Computed values

trigonal GaAlBAs₃ (P3m1) (under biaxial strain of +2% in the (11-20) plane) was studied in PET-OMat-S (machine-learned potential), where its volume per atom equals 21 Å³/atom.
Within r²SCAN, hexagonal TaHf₂N₃ (P-6m2) is found to have a volume per atom of 11 Å³/atom.